Calculated properties

Compound & Symmetry & System & Method & Remark & Maximum local spin moment [μ_B] \\
\hline
FeCo$_4$Ni$_3$B$_4$ & Amm2, orthorhombic & Ga at the Ni position (next to 4 B, 6 Co, 1 Fe and 4 Ni), 1 in 9 & HSE06 & - & 3.017 \\
M-type LuTaO$_4$ & - & Hf at the Lu position, 1 in 4 & r²SCAN & doubtful: differences from other cells or methods may come from unequal k-meshes, smearings or other settings & 0.375 \\
FrRbMnF6 & F-43m & (110) surface, 12.5 Å film & HSE06 & - & 2.661 \\
Cu2Ti3O8 & C2/m & - & r²SCAN & not the ground state & 0.682 \\
Mg14CrGa & P-6m2 & neutral Ga interstitial, 32-atom cell & GGA-PBEsol & doubtful: the result may have an error that comes from the set-up or the analysis & 3.823 \\
CsMoO3 & P21/m & - & TASK & - & 0.994 \\
MgAl2O4 spinel & Fd-3m & Mo substituting for Al, 1 in 16 & HSE06 & doubtful: two programs disagree under PBEsol & 1.927 \\
Ba$_3$ZrFe$_2$O$_9$ & P-3m1, trigonal & - & GGA-PBEsol & doubtful: the moment doesn't fit the electron count, so bands are partly filled on this k-mesh & 2.862 \\
(100) ScInCrF$_6$ surface & C2, monoclinic & 11.6 Å film & PBEsol+U & - & 3.793 \\
cubic RbNiF3 & Pm-3m & - & GGA-PBEsol & - & 1.542 \\
(010) FeRhS$_4$ surface & P2$_1$/c, monoclinic & 11.0 Å film & r²SCAN & - & 1.006 \\
NiB2O4 & C2/c & - & GGA-PBEsol & not the ground state & 1.602 \\
(100) CuTa$_2$O$_6$ surface & Imm2, orthorhombic & 11.3 Å film & GGA-PBEsol & - & 0.560 \\
Ba$_3$Mn$_2$S$_6$ & Fmmm, orthorhombic & - & HSE06 & - & 3.920 \\
Li$_5$HF$_4$ & R-3m, rhombohedral & Zn at the Li position (site 2 of 3), 1 in 20 & r²SCAN & doubtful & 0.062 \\
MgVO3 & Cmcm & (110) surface, 14.0 Å film & r²SCAN & - & 0.790 \\